Computed values

optB88-vdW predicts that cubic Ni2ZnSb (Fm-3m) has a lowest zone-centre optic mode frequency (negative when imaginary) of 105.2 1/cm.
revM06 predicts that cubic AlLiC (F-43m) has a computed band gap of 2.99 eV.
PBEsol predicts that monoclinic ordered Si0.5Ge0.5O2 (Cc) (biaxial ε_∥ = +1.6%, (001) plane) (remark: without LO-TO splitting) has a highest Γ-point phonon frequency of 1083 1/cm.
PBEsol+DMFT predicts that cubic Zn4MnZr (F-43m) has a largest long-lived d-shell local moment in the paramagnetic state of 2.036 Bohr magnetons and a maximum short-time (τ = 0) d-shell moment of 2.772 Bohr magnetons.